First-principles data

[r2SCAN] TaPt (space group Pmma), (011) surface: surface energy γ = 2.37 J m⁻²
[r2SCAN] Na6LiAl3Ge2O12 (0 1 0) surface (space group #7) (remark: perhaps lowered by a distortion): surface energy γ = 0.99 J m⁻²
[r2SCAN+rVV10] Ta3P (1 1 0) surface (space group #121): surface energy γ = 2.55 J m⁻²
[r2SCAN] Nb3GaSi5 (1 3 0) surface (space group #5): surface energy γ = 2.13 J m⁻²
[PBEsol] ScHfOs2 (1 1 1) surface (space group #225): surface energy γ = 2.87 J m⁻²
[r2SCAN] lanthanum oxytelluride (La2O2Te) (space group #139), (1 0 5)-oriented surface: surface energy γ = 0.76 J m⁻²
[r2SCAN+rVV10] InIr3Te2S3 (1 0 3) surface (space group #19): surface energy γ = 1.17 J m⁻²
[r2SCAN+rVV10] K2Zr3Pd9P7 (10-10) surface (space group #174): surface energy γ = 1.08 J m⁻²
[r2SCAN] NbMoO4 (1 0 1) surface (space group #60): surface energy γ = 1.22 J m⁻²
[r2SCAN] wurtzite magnesium telluride (21-30) surface: surface energy γ = 0.36 J m⁻²
[r2SCAN] TiAl2 (1 1 0) surface (space group #71): surface energy γ = 1.14 J m⁻²
[r2SCAN+rVV10] Sb18IF53 (0 0 1) surface (space group #1): surface energy γ = 0.25 J m⁻²